First-principles data

SiO2(101) surface (α-cristobalite) bearing 4.9 OH/nm² as single silanols, reaction O-Si(nPr)Cl2* + H → O-Si(nPr)Cl* + HCl (ligand's removal by a hydrogen atom; following O-H* + Si(nPr)Cl3 → O-Si(nPr)Cl2* + HCl; the grafted Si is bonded to one O of the surface), 1.63 nm² cell
functional: transition-state theory on RPBE//r2SCAN+rVV10
remark: not checked against measurements
log10 of the reaction rate per free site in s⁻¹ from the gas at 1 Torr and 100 °C: -2.8
log10 of the reaction rate per free site in s⁻¹ from the gas at 1 Torr and 200 °C: -1.0
log10 of the reaction rate per free site in s⁻¹ from the gas at 1 Torr and 300 °C: 0.1
log10 of the reaction rate per free site in s⁻¹ from the gas at 1 Torr and 400 °C: 0.9

(2×1) phase of H-covered Si(001), reaction SnCl4(g) + H* → SnCl3* + HCl(g) (exchange with a surface group; the two bonds swap partners) at a surface Si atom, 2.36 nm² cell
functional: transition-state theory on ωB97M-V//r2SCAN+rVV10
remark: not checked against measurements; a higher saddle may lie on the way; other bonds change too
log10 of the reaction rate per free site in s⁻¹ from the gas at 1 Torr and 400 °C: -4.6
log10 of the reaction rate per free site in s⁻¹ from the gas at 1 Torr and 600 °C: -3.0
log10 of the reaction rate per free site in s⁻¹ from the gas at 1 Torr and 800 °C: -2.0
log10 of the reaction rate per free site in s⁻¹ from the gas at 1 Torr and 1000 °C: -1.2
log10[k(400 °C)/s⁻¹], starting from the adsorbed state: 3.4
log10[k(600 °C)/s⁻¹], starting from the adsorbed state: 5.6